DFT results

Q: What does r²SCAN+rVV10 give for Ca3PbSSe3 (Pm-3m)?
A: The bulk elastic modulus is 55 GPa.

Q: What does DFT (r2SCAN) give for CoP3Si3 (Cm)?
A: The bulk elastic modulus is 122 GPa.

Q: What does DFT (r2SCAN) give for N3O2P2Sc (P2_1/c)?
A: The bulk elastic modulus is 149 GPa.

Q: What does r²SCAN+rVV10 give for CaHgSn2As2 (P-3m1)?
A: The bulk elastic modulus is 38 GPa.

Q: What does DFT (r2SCAN) give for AsHfNZn (R-3m)?
A: The bulk elastic modulus is 124 GPa.

Task: estimate the DFT (r2SCAN) result for Al2CuF8H7N2 (P1).
Answer: bulk elastic modulus 40 GPa

Task: estimate the DFT (r2SCAN) result for IrPt7Si4 (P-43m).
Answer: bulk elastic modulus 238 GPa

Q: What does DFT (r2SCAN) give for F30In4Li2NaRh5 (P-3)?
A: The bulk elastic modulus is 45 GPa.

Task: estimate the DFT (r2SCAN) result for As3K2 (Fddd).
Answer: bulk elastic modulus 16 GPa

Q: What does DFT (r2SCAN) give for Cu23O12 (P222)?
A: The bulk elastic modulus is 101 GPa.

Q: What does DFT (r2SCAN) give for B2HfTa2 (P4_2/mnm)?
A: The bulk elastic modulus is 234 GPa.

Q: What does r²SCAN+rVV10 give for Bi2Po (P2_1/m)?
A: The bulk elastic modulus is 25 GPa.

Q: What does DFT (r2SCAN) give for Ag2Au3Rb (P6/mmm)?
A: The bulk elastic modulus is 77 GPa.

Q: What does DFT (r2SCAN) give for Cu2LaO8Sr3 (Amm2)?
A: The bulk elastic modulus is 134 GPa.

Task: estimate the DFT (r2SCAN) result for BaAu4Zn6 (P-6m2).
Answer: bulk elastic modulus 89 GPa

Q: What does DFT-PBEsol give for Al4NaPt2 (R-3m)?
A: The bulk elastic modulus is 45 GPa.